Computed values

Task: estimate the one-shot HSE06 on r²SCAN+rVV10 orbitals and geometries result for a substrate-free HfO₂ film 8 cation layers thick, cut parallel to the (110) plane of the monoclinic P21/c crystal (after adsorption of 5 H₂O per 38 Å² on each of the two surfaces) (remark: not checked against measurements; some molecules are loosely bound and turn easily; sensitive to the arrangement of H; the k-mesh can miss a band edge).
Answer: average ionization potential of the two surfaces 7.47 eV, electron affinity E_vac − EC (avg. of both sides) 1.50 eV and calculated band gap (counting any surface states) 6.0 eV

Q: What does r²SCAN+rVV10 give for a substrate-free Hf₀.₅Zr₀.₅O₂ film 4 cation layers thick, cut parallel to the (111) plane of the monoclinic P21/c crystal (Hf/Zr/Hf/Zr plane sequence, bare faces) (remark: the same calculation in HSE06 missed its lab check; the k-mesh can miss a band edge)?
A: The ionization energy from the bulk VBM averaged over both surfaces is 7.29 eV.

Task: estimate the one-shot HSE06 on r²SCAN+rVV10 orbitals and geometries result for a free-standing (111) film of 5 cation layers cut from cubic P-43m ZrO2 (at -3% biaxial strain, bare, held to its symmetry) (remark: this method missed its lab check; keeps its phase only while its symmetry is held; the k-mesh can miss a band edge).
Answer: bulk-referenced ionization potential of the positively polarized surface 8.06 eV and bulk-referenced ionization potential of the negatively polarized surface 8.56 eV